Simulation summary

Task: estimate the WC result for Ca4CdPb2 in R-3m.
Answer: cell volume per atom 31 A^3/atom

Task: estimate the r²SCAN+D3(BJ) result for vanadium(IV) selenide in R3m.
Answer: cell volume per atom 20 A^3/atom

Task: estimate the DFT-PBEsol result for Mg2YGe2 in I4/mmm.
Answer: cell volume per atom 21 A^3/atom

Task: estimate the DFT-PBEsol result for K2AgF5 in P4/mmm.
Answer: cell volume per atom 18 A^3/atom